Calculated properties

crystal; space group; case; method; result
Mg6CrWN8; No. 8; -; HSE06; calculated band gap 2.73 eV
ordered Mg0.5Zn0.5O; No. 122; Zn-site Ga, +0.75% (001) epitaxial strain, dopant fraction 1/8; PBEsol; "a 4.576 angstrom; cell parameter along the c axis 9.151 angstrom; ⟨dNN⟩ (dopant site, 4-fold coordination) 1.898 angstrom; relative variation of the volume per atom 0.689 %"